DFT results

ScNiZn (Cmcm, #63) by DFT (PBEsol) (remark: without LO-TO splitting) -> top optical phonon 249 cm-1
ZrTaSi2 (Pm, #6) by MACE-MPA-0 (machine-learned potential) (remark: without LO-TO splitting) -> top optical phonon 412 cm-1